Calculated properties

DFT (PBE) predicts that Ba₂TeBr₂Cl [I4/mmm, no. 139] has a theoretical E_g^dir of 1.59 eV.